DFT results

| Compound | Symmetry | Case | Method | Remark | Result |
|---|---|---|---|---|---|
| NbS$_4$ | C2/c | F dopant on a S site, site (0.23, 0.31, 0.76), multiplicity 8, Wyckoff letter f | r2SCAN+rVV10 with HSE06 band edges | further charges may be stable | PL FWHM (300 K, electron capture, initial charge 0) 0.23 eV |
| CaZr(SO4)3 | R3c | self-trapped electron | r2SCAN | - | trapping energy E$_{trap}$ 1.07 eV; level position below the CBM 2.26 eV; strain energy of the distorted lattice 1.19 eV |
| Ge$_x$Sn$_{1-x}$S (x = 0.25) | Pnma | substitutionally disordered alloy | r2SCAN+rVV10 | - | formation enthalpy -0.46 eV atom⁻¹ |
| (001) Ni$_2$CuAl$_3$ surface | P4/mmm | outermost layer a half-occupied layer of Cu, subsurface Al | r2SCAN | - | surface energy 1.83 J/m^2 |
| CaAu2 | Imma | (001) surface, ending in 2 Au over Ca | r2SCAN | - | surface energy 0.96 J/m^2 |
| beta-gallium(III) oxide | - | Mo dopant on a Ga site, Wyck. 4i, x/a = 0.09, y/b = 0, z/c = 0.29 | r2SCAN with HSE06 band edges | further charges may be stable | (3+/2+) charge transition level above the VBM 1.76 eV; (3+/2+) charge transition level below the CBM 2.42 eV; (2+/+) charge transition level above the VBM 2.76 eV; (2+/+) charge transition level below the CBM 1.42 eV |
| (001) SrNdCuS$_3$ surface | Pnma | outermost layer Sr, subsurface S, from the bulk band edges | r2SCAN | 4f levels left out | CBM depth below vacuum 1.69 eV |
| ordered CdTe$_{0.5}$Se$_{0.5}$ | P$\bar{4}$m2 | Cd vacancy | r2SCAN+rVV10 with HSE06 band edges | further charges may be stable | (2+/0) charge transition level above the VBM 0.09 eV; (2+/0) charge transition level below the CBM 1.27 eV; (0/2-) charge transition level above the VBM 0.64 eV; (0/2-) charge transition level below the CBM 0.72 eV |
| BaGa4O7 | Pmn21 | interstitial H, in the growth that favours it most | r2SCAN with HSE06 band edges | - | formation energy (E$_F$ = E$_g$/2) -0.17 eV |
| Fe0.5In0.5PO4 | Cmcm | random alloy | r2SCAN+U | - | volume per atom 11.5 Å³/atom |
| (001) Ba$_2$P$_2$TeO$_9$ surface | P$\bar{1}$ | outermost layer O, subsurface Ba, from the bulk band edges | r2SCAN | - | CBM depth below vacuum 2.19 eV |
| (01$\bar{1}$2) AgRuO$_3$ surface | R$\bar{3}$ | outermost layer O, subsurface Ru | r2SCAN | - | surface energy 1.00 J/m^2 |